Computed values

- a-In-Ga-O (cation ratio In:Ga = 1:1), O atom (bonded to 3 In and 1 Ga; 2.69 Å from the defect) at an O vacancy holding two H (charge +2; as one H on metal and a hydroxyl; the missing O was bonded to 2 In and 1 Ga; nearest metals Ga at 1.8 Å, In at 2.3 Å, In at 2.9 Å, In at 3.7 Å and Ga at 3.7 Å): DFT-r2SCAN (remark: not checked against measurements; a learned potential made the glass; without the cell's charged background, about 0.2 eV higher per unit of positive charge; with the core hole its sign may differ) initial-state contribution to the O 1s binding energy shift from the average over O atoms in the defect-free film 1.02 eV, ΔEB(O 1s, initial state) with respect to the same site in the defect-free cell 0.46 eV
- first intermediate in the aqueous oxidation of the Si-Si bond of Si(OH)2-Si on an edge of a ten-atom cage cut from silicon and capped with H, as on a (100) face (a cluster model of silicon) by H2O2 with HCl, 3 further explicit waters, etchant at 1 mol/L, its parts already together, multistep oxidation; at this point: adduct: B3LYP-D4/C-PCM Si–Si distance to the leaving group 2.362 angstrom
- diamond(111) that is otherwise H-covered, reaction SiH3* → SiH2* + H* (decomposition of an adsorbed fragment; the group's H moves to a surface C atom that is two bonds from its site) at two neighbouring top atoms (C-SiH3 and bare C), simulation box cross-sectional area: 0.88 nm2: HSE06-D3(BJ)//r²SCAN+rVV10 with a CCSD(T) cluster correction (remark: not checked against measurements) E_rxn -0.51 eV
- β-Si3N4(0001) surface terminated with 6.0 NH2 and 6.0 NH per nm², band of the twist of NH2 bonded to two Si (mixed with the Mo-N stretch of N bonded to Mo and Si; one mode per cell) at the reacting site after the step N-H* + MoF6 → N-MoF5* + HF, computational cell 1.5 nm² in area: DFT-PBEsol (remark: not checked against measurements; other bonds also changed, which the equation doesn't show; the product may have lower forms) absolute IR intensity A per cell (E-field perpendicular to the surface) 22 km/mol
- O/Ru(0001) at θ = 1/4 ML, hcp hollow sites, (2×2), band of the Ru-O stretch of O bonded to C and three Ru (2 modes per cell) at the reacting site after the step MeOH → OMe* + H* (MeOH dissociates at a bond to H), computational cell 1.0 nm² in area: r²SCAN+rVV10 (remark: the product may have lower forms) mean internuclear distance r of the bonds taking part in the stretch 2.137 angstrom, Cartesian force constant of the bonded pair projected onto the bond axis 5.1 eV/Å², weight of the assigned motion in the band 60 %
- a-Ga-Zn-O (cation ratio Ga:Zn = 1:1), O atom (bonded to 1 Ga and 2 Zn; 2.93 Å from the defect) at an O vacancy holding one H (charge +1; as H on metal; the missing O was bonded to 2 Ga and 1 Zn; nearest metals Zn at 1.9 Å, Ga at 2.0 Å, Ga at 3.1 Å, Zn at 3.3 Å and Zn at 3.5 Å): DFT-r2SCAN (remark: not checked against measurements; a learned potential made the glass; without the cell's charged background, about 0.2 eV higher per unit of positive charge; with the core hole its sign may differ) initial-state contribution to the O 1s binding energy shift from the average over O atoms in the defect-free film -0.18 eV, ΔEB(O 1s, initial state) with respect to the same site in the defect-free cell 0.10 eV
- formation of SiCl(CH2)(CH3)2 and HBr from SiCl(CH3)3 and a free Br atom via gas-phase abstraction: transition-state theory with Eckart tunneling on CCSD(T)//ωB97X-D3(BJ) (remark: this method's rates of abstraction were about tenfold off measurements; a lower saddle may exist; its basis overbinds saddles with such heavy atoms, so the barrier is probably too low) log10 of the high-pressure-limit rate constant (cm³ molecule⁻¹ s⁻¹) at 100 °C -19.0, log10 of the high-pressure-limit rate constant (cm³ molecule⁻¹ s⁻¹) at 200 °C -17.4, log10 of the high-pressure-limit rate constant (cm³ molecule⁻¹ s⁻¹) at 300 °C -16.3, log10 of the high-pressure-limit rate constant (cm³ molecule⁻¹ s⁻¹) at 400 °C -15.5
- clean RuO2(110) surface, ordered monolayer of the sulfonic acid C12H26O3S (R-SO3H → RSO3* + H*, R = dodecyl, H* on a surface anion), 5.1 × 10¹⁴ molecules/cm², 2 per cell: r²SCAN+rVV10 on rev-vdW-DF2 geometries (remark: this kind of calculation missed its lab check; r2SCAN+rVV10's magnetism here may be an artefact; such changes were mostly too negative; not every molecule is bonded to the surface; protons moved, so the layer isn't quite the equation's product; without spin, though the layer may be magnetic) overlayer-induced change in work function ΔW -0.88 eV
- gaseous GeH2(OH), name: dihydrido(hydroxo)germanium: G0W0@ωB97X-D3(BJ)//ωB97X-D3(BJ) (remark: not checked against measurements) binding energy of occupied level 1 counted down from the HOMO, degenerate levels counted once 8.6 eV, binding energy of occupied level 2 counted down from the HOMO, degenerate levels counted once 11.8 eV, binding energy of occupied level 3 counted down from the HOMO, degenerate levels counted once 12.2 eV, binding energy of occupied level 4 counted down from the HOMO, degenerate levels counted once 13.0 eV, binding energy of occupied level 5 counted down from the HOMO, degenerate levels counted once 13.4 eV, binding energy of occupied level 6 counted down from the HOMO, degenerate levels counted once 15.8 eV
- a single Zn adatom on bare wurtzite ZnO(10-10): transition-state theory on r²SCAN+rVV10 (remark: this method missed its lab check on barriers) adatom hop rate per path along the second-easiest diffusion direction at 25 °C 1200 s⁻¹, adatom hop rate per path along the second-easiest diffusion direction at 100 °C 100000 s⁻¹, adatom hop rate per path along the second-easiest diffusion direction at 250 °C 1.7e+07 s⁻¹, adatom hop rate per path along the second-easiest diffusion direction at 400 °C 2.9e+08 s⁻¹
- Si2N2O in Cmc21, No. 36, chromium at the silicon position (Cr_{Si}), charge -1, spin 3/2, about C1 symmetry, nucleus: O with 1 Si at 1.59 Å and 1 Cr at 1.84 Å, 1.84 Å from the atom with the most spin: r²SCAN on HSE06 geometries CQ(¹⁷O) -2.75 MHz, Voronoi spin population of the atom 0.069 electrons
- Al3Zr in I4/mmm, free-standing 1.08 nm thick (001) film, D023 structure, 7 atomic layers, both faces Al-terminated and cut 2.14 Å above the next Al/Zr layer, 300 K, current along [110]: PBEsol on rescaled r²SCAN geometries (remark: not checked against measurements) G_ball/W (ΔEF = -0.2 eV) 8.02 G₀/nm, G_ball/W (ΔEF = -0.1 eV) 8.36 G₀/nm, G_ball/W (ΔEF = +0.1 eV) 7.32 G₀/nm, G_ball/W (ΔEF = +0.2 eV) 7.60 G₀/nm
- Hf(OH)3F···H2O precursor complex on the gas-phase protolysis pathway to Hf(OH)4 + HF, singlet state: PBE0-D3(BJ)//ωB97X-D3(BJ) (remark: not checked against measurements) ΔH_298 with respect to the isolated reactants -53.8 kJ/mol
- a-In-Zn-O (cation ratio In:Zn = 1:5), 12 In atoms, no defects, quench #4: DFT-r2SCAN (remark: not checked against measurements; a learned potential made the glass) rms deviation of per-atom initial-state In 1s shifts from their mean 0.16 eV, most negative In 1s core-level binding-energy shift from the average (initial-state approximation) -0.28 eV, highest In 1s binding energy shift from the atoms' average in the initial-state approximation 0.30 eV
- wurtzite AlN, calcium–calcium defect pair (Ca_{Al}–Ca_{Al}), charge -1, spin 1/2, about Cs symmetry, nucleus: Al with 4 N at 1.84 to 1.91 Å, 2.99 Å from the atom with the most spin: PBEsol on HSE06 geometries quadrupole coupling constant CQ(²⁷Al) -3.88 MHz, Voronoi spin population of the atom -0.001 electrons
- transition state for the gas-phase protolysis reaction Hf(CH3O)3F + CH3OH → Hf(CH3O)4 + HF, singlet pathway: ωB97X-D3(BJ) H-F distance (forming bond) 1.06 angstrom, Mayer bond order between the bond-forming H and F atoms 0.64
- substitutional Ni on Si sites at the (114)[1-10] symmetric tilt grain boundary of C11b-WSi2, Si substitutional site, 0.2 Å off the boundary plane, 1 solute/0.82 nm²: DFT-r2SCAN (remark: not checked against measurements) bulk-to-segregation-site energy difference for the solute, substitutional in bulk WSi2 as reference (negative = exothermic segregation) -1.98 eV
- monoclinic ZrO2, hydrogen–magnesium defect pair (H_{i}–Mg_{Zr}), charge 0, spin 1/2, about C1 symmetry, nucleus: Zr with 7 O at 2.08 to 2.19 Å, 2.08 Å from the atom with the most spin: PBEsol on HSE06 geometries (remark: this charge is never the stable one; the isotropic part lacks core polarization) axial hyperfine parameter b of ⁹¹Zr (defined by A∥ = a + 2b) -0.45 MHz
- pristine β-Ga2O3(010), F atom (bonded to Ga of the surface) of reacted WF6 (split into F5W (on Ga and O) and F (on Ga)), surface coverage 0.73 nm⁻²: r²SCAN ΔSCF on r²SCAN+rVV10 geometries (remark: its lab check passed, but had no case like this; the surface is metastable, as it has a lower form; other products may be lower) F 1s core-level binding energy (CLBE, from the surface's pre-adsorption vacuum level, aligned to one measured peak) 689.14 eV
- a-In-Zn-O (cation ratio In:Zn = 2:1), In atom (bonded to 6 O at 2.06 to 2.53 Å), no defects, quench #7: LAK on r²SCAN geometries (remark: such values missed their lab check, which had only other elements; a learned potential made the glass) ¹¹⁵In NMR quadrupolar coupling parameter C_Q -267 MHz
- reaction HCOOH* → HCO* + OH* on Ir(111) precovered with 2.5 Me-amd per nm², 1.61 nm² cell, Me-amd: N,N'-dimethylacetamidinate: rev-vdW-DF2 C-O bond length in the transition state (breaking bond) 1.95 angstrom, imaginary frequency of the transition state (magnitude, rigid slab) 226 cm⁻¹, net Bader charge of the adsorbate at the transition state -0.71 e, zero-point energy correction to the forward activation energy -0.02 eV
- Zr at the coincidence interface of Mo(110) with N-terminated TiN(111), one solute atom per 0.98 nm², matched at 14:13 surface cells, rotated by 0.8°, TiN strained by 0.2% and -2.7%: DFT-r2SCAN (remark: this method missed its lab check; an idealized interface, with no sites tried inside the TiN; the fracture surfaces are metastable) ΔW_sep per solute atom (Rice-Wang), solute on the TiN fracture surface, negative for embrittlement -2.74 eV, ΔW_sep/A, solute on the TiN fracture surface -0.45 J m-2
- Ti-site Ag at the (113) twin boundary in the C54 phase of TiSi2, areal solute density 1/0.72 nm⁻², indices referred to a cell with a < b < c: DFT-PBEsol (remark: not checked against measurements; may depend strongly on the coverage; the fracture surfaces are metastable) effect of solute on work of separation, per solute atom, Rice-Wang (positive = cohesion-enhancing, negative = embrittling), without solute rearrangement to other surface sites -0.52 eV
- alpha-Al2O3 in R-3c, Ga on Al's site next to N on O's site, charge 0, spin 1/2, about C1 symmetry, nucleus: O with 4 Al at 1.87 to 2.03 Å, 2.69 Å from the atom with the most spin: DFT-HSE06 site-projected net spin of p character (PAW sphere) 0.034 electrons
- wurtzite AlN with Hf on 6.25% of the cation sites and compensating vacancies on 2.08% of the cation sites, (0001) film at -2% biaxial strain, one quasi-random Al44Hf3N48 cell, lowest unconstrained path found for polarization reversal in 48 formula units: HSE06 on r²SCAN+rVV10 geometries computed band gap (at the transition state) 3.74 eV
- clean InP(110), neutral Cd atom on In's site, 1.47 nm² cell: r²SCAN+rVV10 (remark: this method missed its lab check) segregation energy, 6th atomic layer → first (top) atomic layer (negative = favourable) -0.34 eV, ΔE_seg from layer 6 to layer 2, negative when the atom prefers layer 2 -0.01 eV, segregation energy, 6th atomic layer → 3rd atomic layer (negative = favourable) -0.04 eV, E_seg(6→4), negative = favourable -0.01 eV
- gas-phase ligand-exchange reaction Pt(CH2CHCH2)2 + Ga(CH3)3 → Pt(CH2CHCH2)(CH3) + Ga(CH2CHCH2)(CH3)2: ωB97X-D3(BJ) entropy of reaction at 298 K and 1 bar 46.8 J/(mol K), ΔZPE_rxn -2.8 kJ/mol
- a Ga vacancy near the interface of HfO2 on GaN(0001), 6.1 Å into the GaN from interface 1, the Ga face, (0001), of GaN against HfO2, at a site bonded to 4 N, Fermi level at the VBM of GaN, against α-Ga: HISS (remark: one site in one model; the defect moves or rebonds away from this site; a hybrid's energy for a metal is a doubtful reference; not checked against measurements) formation energy of the defect with charge q = +4 3.47 eV, formation energy of the defect with charge q = +3 4.22 eV, formation energy of the defect with charge q = +2 5.66 eV
- the gas-phase protolysis Ni(CH2CHCH2)Cp + (CH3)3CNH2 → Ni((CH3)3CNH)Cp + CH3CHCH2: PBE0-D3(BJ)//ωB97X-D3(BJ) (remark: the same calculation in ωB97M-V missed its lab check on activation energies) enthalpy barrier at 298 K with respect to the free reactants on the singlet potential energy surface 65.9 kJ/mol
- Zn adatom on Ag(111), not reacted with the substrate: DFT-PBEsol (remark: the same calculation in r2SCAN+rVV10 missed its lab check) binding energy relative to the free atom (positive = bound) 1.11 eV
- bare molybdenum (110) substrate, band of the C-C stretch of CH bonded to two C and Co (mixed with the bend of CH bonded to two C and Co; the higher in wavenumber of 2 such; 2 modes per cell) at the reacting site after the step CoCp(CO)2 → Co(C5H5)(CO)* + CO*, computational cell 1.1 nm² in area: r²SCAN+rVV10 (remark: such values missed their lab check in r2SCAN+rVV10; the product may have lower forms) min. harmonic freq. in the band 1358 cm⁻¹, maximum harmonic wavenumber among the band's modes 1369 cm⁻¹
- a-InGaZnO (In:Ga:Zn = 3:2:1), O atom (bonded to 1 In and 2 Ga; 3.73 Å from the defect) at an O vacancy (charge +2; the missing O was bonded to 1 In and 2 Ga; nearest metals In at 2.2 Å, Ga at 2.4 Å, Ga at 3.2 Å, In at 3.7 Å and Ga at 3.8 Å): LAK on r²SCAN geometries (remark: such values missed their lab check; a learned potential made the glass) ¹⁷O QCC (C_Q) 5.39 MHz